Calculated properties

compound & space group & system & method & remark & result \\
\hline
wurtzite Zn0.67Mg0.33O with Y on 12.5% of the cation sites and compensating vacancies on 6.25% of the cation sites & - & stress-free, one quasi-random Zn23Mg16Y6O48 cell & DFT (LDA) & not checked against measurements & a-axis length 3.302 angstrom; unit-cell dimension along the c axis 4.947 angstrom \\
w-Al0.67Sc0.33N:B with B at 16.7% of cation sites & - & (0001) growth plane, -3% biaxial strain, disorder represented by a single quasi-random Al24Sc16B8N48 supercell & DFT-PBEsol & not checked against measurements & a-axis length 3.126 angstrom; unit-cell dimension along the c axis 4.991 angstrom \\
orthorhombic yttrium rhodium silicide YRhSi & Pnma, #62 & short axis b, intermediate axis a, long axis c & DFT-r2SCAN & - & unit cell dimension a 6.897 angstrom; unit-cell edge length b 4.230 angstrom; length of lattice vector c 7.398 angstrom \\
La-substituted AlN in the layered hexagonal phase, kept flat, with La at 8.33% cation-site occupancy & - & zero external stress, random alloy modelled by one Al44La4N48 SQS & r2SCAN+rVV10 & not checked against measurements & a-axis length 3.366 angstrom; unit-cell dimension along the c axis 4.331 angstrom \\